HSE12 run on tetragonal AlTl₂H₅ in No. 123 finished: cell volume per atom = 15.7 Å3/atom